Computed values

Ga4Al3 [P63/m, #176] by r²SCAN → ΔHf 0.15 eV per atom
Fe2PdBr8 [C2/m, #12] by r2SCAN+U+rVV10 → ΔHf -0.53 eV per atom
Mg6PtIn3 [Pnnm, #58] by r²SCAN → ΔHf -0.27 eV per atom
Cu2ZnF8 [P4/mcc, #124] by r²SCAN → ΔHf -1.79 eV per atom
RuAsTe [P21/c, #14] by r²SCAN → ΔHf -0.34 eV per atom
CaBiO2Br [P21/m, #11] by r²SCAN → ΔHf -2.12 eV per atom
Mn4O7F [Pc, #7] by r2SCAN+U → ΔHf -1.92 eV per atom
Rb3LaCe2Te6 [C2/m, #12] by r2SCAN+rVV10 → ΔHf -1.69 eV per atom
YPdScSe3 [Cmcm, #63] by r²SCAN → ΔHf -1.63 eV per atom
W3MoSe2S6 [P3m1] by r2SCAN+rVV10 → ΔHf -0.85 eV per atom
Rb2CePa2Te6 [C2/m, #12] by r2SCAN+rVV10 → ΔHf -1.29 eV per atom
Ba3BiSb [P21/c, #14] by r2SCAN+rVV10 → ΔHf -1.20 eV per atom
Y4GeAs2 [I-42d, #122] by r²SCAN → ΔHf -1.31 eV per atom
Co3Ir [P63/mmc, #194] by r²SCAN → ΔHf 0.02 eV per atom
Sr2AgSn [Fm-3m, #225] by r²SCAN → ΔHf -0.53 eV per atom
La3Ni2Ru [P4/mmm, #123] by r²SCAN → ΔHf -0.17 eV per atom
MgAl5S8 [F-43m] by r²SCAN → ΔHf -1.22 eV per atom
Tl2Cu(SO4)2·6H2O [P21/c, #14] by r²SCAN → ΔHf -1.17 eV per atom
Sn5Se5S [C2/m, #12] by r2SCAN+rVV10 → ΔHf -0.41 eV per atom
Ba3BiRuIrO9 [Cc, #9] by r²SCAN → ΔHf -1.96 eV per atom
LiGe [I41/amd, #141] by r²SCAN → ΔHf -0.27 eV per atom
FeGaAl [I4mm, #107] by r²SCAN → ΔHf -0.12 eV per atom
Tl3UNp3S8 [R-3m, #166] by r2SCAN+rVV10 → ΔHf -1.53 eV per atom
C4H17N8O4PS2 [P-1, #2] by r2SCAN+rVV10 → ΔHf -0.54 eV per atom